First-principles data

| formula | space group | case | functional | remark | result |
|---|---|---|---|---|---|
| amorphous In-Zn oxide (In:Zn = 1:1) | - | O atom (neighbours Zn at 1.90 Å (which has 4 O), Zn at 1.96 Å (4 O), In at 2.18 Å (5 O), In at 2.44 Å (6 O); 1.56 Å from the defect) at an O vacancy (charge +2; the missing O was bonded to 3 In and 2 Zn; nearest metals In at 2.0 Å, In at 2.4 Å, Zn at 2.5 Å, Zn at 2.7 Å and In at 2.7 Å) | LAK ΔSCF on r2SCAN geometries | not checked against measurements; a learned potential made the glass; without the cell's charged background, about 0.2 eV higher per unit of positive charge | O 1s core-level shift (CLS) from the mean O binding energy in the pristine film 0.20 eV |
| Rh2Si | Pnma | Rh vacancy defect, 4c Rh position, closest atom Si at 2.47 Å | RPBE + defect scattering theory | not checked against measurements | average residual resistivity per at.% over crystal directions, dilute limit 33.8 μΩ cm per at.% |
| Sn2 cluster on Ru(0001) | - | most stable structure located, not reacted with the substrate | DFT-PBEsol | the same calculation in r2SCAN+rVV10 missed its lab check; the program warned about an electronic state | E_b = (E_slab + n E_atom − E_cluster/slab)/n 4.87 eV |
| In-Ga-Zn oxide (amorphous, 2:1:3 metal atomic ratio) | - | O atom (neighbours Ga at 1.80 Å (which has 4 O), In at 2.15 Å (5 O), In at 2.19 Å (5 O); 2.53 Å from the defect) at an O vacancy holding one H (charge +1; as H on metal; the missing O was bonded to 1 In, 2 Ga and 1 Zn; nearest metals Ga at 1.8 Å, Zn at 2.0 Å, Ga at 2.3 Å, In at 2.6 Å and In at 3.3 Å) | HSE06 on r2SCAN geometries | such values missed their lab check; a learned potential made the glass | nuclear quadrupole coupling constant C_Q of ¹⁷O 5.85 MHz; quadrupolar asymmetry 0.45 |
| pristine tungsten (110) substrate | - | surface W atom (bonded to 10 W, and to N of the adsorbate; 0.1 Å above the adsorbate-free surface's top heavy atom; one of 2 alike) beside intact adsorbed 1,2,4-triazole, adsorption density 0.88 nm⁻² | RPBE ΔSCF on r2SCAN+rVV10 geometries | its lab check passed, but had no case like this | binding energy E_b of the tungsten 4f7/2 level with respect to the Fermi energy after calibration to one experimental line 31.32 eV; E_B(W 4f7/2) − E_B(substrate W 4f7/2) -0.07 eV |
| gaseous WF2Cl4 | - | name: tetrachlorodifluorotungsten | binary-encounter-Bethe (BEB) theory on Hartree-Fock orbitals with an ωB97M-V threshold | not checked against measurements; Hartree-Fock's electronic state may differ from DFT's | electron-impact TICS at 100 eV 16.2 Å²; electron-impact TICS at 200 eV 13.3 Å²; electron-impact TICS at 500 eV 8.03 Å²; electron-impact TICS at 1000 eV 4.93 Å² |
| CoSi | P2_13 | freestanding (100) thin film (t = 1.1 nm), at 300 K, transport along the better-conducting in-plane <100> axis, 20 atomic layers thick, two Co/Si surfaces each cut 1.32 Å above the adjacent Co/Si layer | PBEsol on rescaled r2SCAN geometries | not checked against measurements; functionals differ widely on its moments | ballistic conductance per unit width G/W 4.24 G₀/nm; area-normalized ballistic conductance 0.300 ×10¹⁵ S/m²; (G_bal/A)/(G_bal/A)_bulk 3.96; electrical conductivity normalized to the bulk value for the same constant relaxation time 3.32; majority-spin ballistic conductance fraction G_maj/(G_maj + G_min) 48 % |
| In-Ga-Zn oxide (amorphous, 2:1:2 metal atomic ratio) | - | Ga atom (neighbours O at 1.83, 1.88 and 1.89 Å; nearest metal Zn at 2.84 Å; 1.58 Å from the defect) with the most spin in its sphere at an O vacancy (charge +1; the missing O was bonded to 1 In and 2 Ga; nearest metals Ga at 1.6 Å, Ga at 2.0 Å, In at 2.5 Å, Zn at 3.4 Å and Zn at 3.5 Å) | LAK on r2SCAN geometries | not checked against measurements; a learned potential made the glass; the structure isn't a minimum in HSE06; it may ionize in a larger cell; the isotropic part lacks core polarization; this form is never the stable one in HSE06 | isotropic hyperfine parameter for ⁶⁹Ga 2907 MHz; ⁶⁹Ga hyperfine tensor principal component with the smallest absolute value 2822 MHz; principal ⁶⁹Ga HFCC (middle in magnitude) 2823 MHz; largest-magnitude principal value of the ⁶⁹Ga hyperfine tensor 3077 MHz |
| fluorinated β-Ga2O3(010), with 11.6 F per nm² | - | reaction Ga* + 3 F* + CH3COOH(g) → Ga vacancy + GaF2(CH3COO)(g) + HF(g) at a top Ga atom (originally bonded to 3 F and 2 O), 1.37 nm² cell | RPBE//r2SCAN+rVV10 | r2SCAN+rVV10 missed its lab check on which materials etch; the surface is metastable, as it has a lower form | overall reaction energy, normalised to the number of atoms removed 1.85 eV |
| Si-C bond-breaking step in wet etching of low-k OSG (modeled by the Si(OSiH3)(OH)2-CH3 cluster) by aqueous F⁻ | - | 1 M etchant, 3 more waters treated explicitly, associative channel | LC-ωPBE-D3(BJ)/SMD//B3LYP-D4 | this method missed its lab check; the change with temperature is unreliable | lg(k/s⁻¹) per bond from Eyring theory at 80 °C and c(etchant) = 1 mol/L -15.4 |
| a free-standing (101) film of 8 cation layers cut from polar orthorhombic (Pca21) HfO2 | - | polar axis c, with 5 H2O taken up on each face per 36 Å² cell | r2SCAN+rVV10 | not checked against measurements; it may have no barrier to the lower form; only metastable | average bond length in cation layer 1 from the positive polar surface 2.113 Å; average bond length in cation layer 2 from the positive polar surface 2.118 Å; average bond length in cation layer 3 from the positive polar surface 2.126 Å; average bond length in cation layer 4 from the positive polar surface 2.117 Å; average bond length in cation layer 5 from the positive polar surface 2.121 Å; average bond length in cation layer 6 from the positive polar surface 2.117 Å |
| Ir3Y2Ge5 | Ibam | r²SCAN meta-GGA geometry, axes labelled b, a, c from longest to shortest | HSE06 + Boltzmann transport with a constant mean free path | the same calculation in r2SCAN missed its lab check | low-field Hall coefficient R_0 for H ∥ a at T = 295 K 1.48 ×10⁻¹⁰ m³/C; ordinary low-field Hall coefficient R_H for B ∥ b at 295 K (negative for electrons) -0.349 ×10⁻¹⁰ m³/C; low-field ordinary R_H (295 K, H ∥ c) 9.58 ×10⁻¹⁰ m³/C; low-field ordinary Hall constant at 295 K, averaged over field directions (positive if hole-like) 3.57 ×10⁻¹⁰ m³/C |
| methylated amorphous SiO2 with 2.8 Si-CH3/nm² and 1.4 OH/nm² (model of SiOCH) | - | reaction O-H* + Ru(tmm)(CO)3 → O-Ru(CO)3(tmm·H)* (Ru(tmm)(CO)3 = tricarbonyl(trimethylenemethane)ruthenium) at a full inhibitor layer of (dimethylamino)trimethylsilane (bound by SiMe3(NMe2) + H* → SiC3H9* + C2H7N; 0.7 per nm²), 10 Pa gas pressure, 1.45 nm² cell | transition-state theory on HSE06-D3(BJ)//r2SCAN+rVV10 | not checked against measurements; one patch of a glass that a learned potential made; the product can fall back, so it assumes a further step that takes 1 s; the slab may have a lower form; with estimated vibrations | common logarithm of the net per-site reaction rate in s⁻¹ at 150 °C, competition from other reactions ignored -19.2; common logarithm of the net per-site reaction rate in s⁻¹ at 250 °C, competition from other reactions ignored -18.2; common logarithm of the net per-site reaction rate in s⁻¹ at 350 °C, competition from other reactions ignored -17.5 |
| amorphous Si2N2O network | - | reaction Si-O + HCl → Si-Cl + H-O of one molecule with one Si-O bond, at one Si–O–Si bridge of 120° chosen for a low-energy transition state and product, scissile bond 1.63 Å, 3 O and 1 N around the attacked Si, 2 Si around the leaving O | r2SCAN+rVV10 | not checked against measurements; a learned potential made the glass | energy of the molecular precursor state relative to the gas-phase molecule plus the empty glass -0.06 eV |
| gas-phase reaction AlMe2(NH2) → AlMe2 + NH2 | - | - | ωB97M(2)//PBE0-D3(BJ) | not checked against measurements | bond dissociation energy at 298 K (as an enthalpy) 464.1 kJ mol⁻¹ |
| amorphous Ta2O5 with 4.7 OH/nm² | - | reaction O-H* + Hf(NMe2)4 → O-Hf(NMe2)3* + HNMe2 (Hf(NMe2)4 = tetrakis(dimethylamido)hafnium) at a full inhibitor layer of butanethiol (bound by BuSH + OH* → C4H9S* + H2O; 3.1 per nm²), less one molecule per cell,, 10 Pa gas pressure, 1.27 nm² cell | transition-state theory on ωB97M-V//r2SCAN+rVV10 | not checked against measurements; an upper limit; one patch of a glass that a learned potential made; other bonds change too; the slab has a lower form; with estimated vibrations | E_a,des of the gaseous product at 250 °C (Arrhenius) 1.80 eV; log10 of the desorption rate constant of the gaseous product in s⁻¹ at 250 °C 0.9 |
| second TS in the aqueous Si-N bond-breaking reaction between H3PO4 and the Si(CH3)(OH)2-NHSiH3 cluster model of SiCN | - | 3 further explicit waters, etchant at 1 mol/L, associative path; at this point: Si-N breaks | B3LYP-D4/C-PCM | - | Si-N bond distance (bond to the leaving group) 2.505 Å; unsigned wavenumber of the imaginary mode 99 cm^-1 |
| Hf(CH3NCH2)(N(CH3)2) adsorbed at the Hf/N-terminated (100) face of HfN | - | - | RPBE//rev-vdW-DF2 | the same calculation in rev-vdW-DF2 missed its lab check; the program warned about an electronic state | formation energy relative to Hf(s), CH4(g), NH3(g) and H2(g) 3.89 eV |
| H⁻ + MoH4 dissociation channel of isolated MoH5⁻ | - | - | ωB97M-V//ωB97X-D3(BJ) | not checked against measurements | energy change on dissociation at 0 K 2.91 eV |
| gas-phase reaction TiCp2Cl2 + H2 → TiCp2HCl + HCl | - | - | PBE0-D3(BJ) | not checked against measurements | ΔH^‡ at 298 K for one step, referenced to isolated reactants 121.1 kJ mol⁻¹; entropy of the transition state relative to the separated reactants at 298 K and 1 bar, single step -119 J/(mol K) |
| BH2N(C(CH3)(NCH3))(CH3)* → BHN(C(CH3)(NCH3))(CH3)* + H* on the Rh(111) surface | - | - | RPBE//rev-vdW-DF2 | not checked against measurements | reaction energy E_rxn, non-interacting separate adsorbates 0.08 eV |
| gas-phase reaction La(vinyl)3 → LaH(vinyl)2 + C2H2 | - | - | CCSD(T)//PBE0-D3(BJ) | not checked against measurements | reaction enthalpy at 298 K 186.1 kJ mol⁻¹ |
| gas-phase reaction In(vinyl)3 → InH(vinyl)2 + C2H2 | - | - | PBE0-D3(BJ) | not checked against measurements | ΔH‡_298K for a single step 224.7 kJ mol⁻¹; entropy change from reactants to transition state at 298 K and 1 bar, one step 18 J/(mol K) |
| atomic F adsorbed on bare 4H-SiC(11-20) | - | 0.93/nm² coverage | RPBE-D3//r2SCAN+rVV10 | the same calculation in r2SCAN+rVV10 missed its lab check | adsorption energy (negative if bound) -5.11 eV; adsorption energy E_ads, with ½ E(F2) as the adsorbate reference -4.13 eV |
| LuAl2 | Fd-3m | Cl in an interstitial position | RPBE + defect scattering theory | not checked against measurements | specific residual resistivity (dilute limit) 31.6 μΩ cm per at.% |
| Ta(CH2)(CH3)2Cl2(a) → Ta(CH3)2Cl2(a) + CH2(a) at the Al-terminated Al3Ta(110) surface | - | - | rev-vdW-DF2 | - | breaking Ta-C bond distance at the TS 3.45 Å; magnitude of the TS imaginary frequency with the slab atoms held fixed 43 cm^-1; net charge on the adsorbate at the saddle point (Bader partitioning) -2.57 e; ZPVE correction to the forward barrier height 0.01 eV |
| Si(001)-2×1 surface without adsorbates | - | band of the symmetric Si-Cl stretch of Cl bonded to Si (mixed with the skeletal bend at SiH bonded to C and two Cl; one mode per cell) at the reacting site after the step SiH2Cl2(g) → SiHCl2* + H* (at the two atoms of one dimer (bare Si and bare C)), slab model with a cell area of 2.4 nm² | DFT-PBEsol | not checked against measurements; the product may have lower forms; rough, from few k-points | IR intensity per cell summed over both in-plane directions 0.3 km/mol |
| gas-phase dissociative electron attachment e⁻ + SiEt2Cl2 → SiEt2Cl + Cl⁻ | - | - | PBE0-D3(BJ)//ωB97X-D3(BJ) | not checked against measurements | thermodynamic threshold energy at 0 K 1.33 eV |
| gaseous HfCpMe2 | - | name: (cyclopentadienyl)dimethylhafnium | binary-encounter-Bethe (BEB) theory on Hartree-Fock orbitals with an ωB97M-V threshold | not checked against measurements; Hartree-Fock's electronic state may differ from DFT's | Maxwellian EII rate coefficient at kT_e = 2 eV 1.6e-15 m³/s; Maxwellian EII rate coefficient at kT_e = 3 eV 8.1e-15 m³/s; Maxwellian EII rate coefficient at kT_e = 5 eV 3.9e-14 m³/s; Maxwellian EII rate coefficient at kT_e = 10 eV 1.7e-13 m³/s |
| complex of fluorine with a Si dangling bond (back-bonded to 2 Si + 1 O) in the near-interface region of SiO2 on Si(001) | - | at a depth of 1.3 Å in the Si from interface 1 | DFT-r2SCAN | one site in one model; the site was built around H, so may be tight; a lower structure may be missing; not checked against measurements | energy released on binding a free F atom, with the defect in charge state 0 both before and after 6.33 eV; energy required to remove F as a free atom with E_F at the top of the Si valence band 6.33 eV; binding energy relative to an isolated F atom with the Fermi level at Si midgap (positive = bound) 6.33 eV; fluorine binding energy referenced to the free atom for a Fermi level at the silicon conduction band edge (positive when bound) 6.33 eV |
| polar orthorhombic (Pca21) ZrO2 with Sc on 6.25% of the cation sites and Ta on 6.25% of the cation sites | - | zero external stress, one special quasi-random Zr28Sc2Ta2O64 cell, domain-wall-free switching with interchange of the spacer and polar layers | r2SCAN+rVV10 | - | average anion displacement during polarization switching, measured against the cations 0.572 Å; effective charge of an anion over its travel -1.97 e |
| TaLiO3 | R3c | LiNbO3-type crystal, [0001] compressive loading, cell otherwise free to relax | DFT-PBEsol | - | true compressive stress at 12% compression 26.5 GPa |